Simulation summary

| Crystal | Space group | System | Functional | Computed minimum direct band gap [eV] |
|---|---|---|---|---|
| potassium hexachlorotellurate (K₂TeCl₆) | #225 | in the Tl₂TeCl₆ lattice | DFT (PBE) | 2.608 |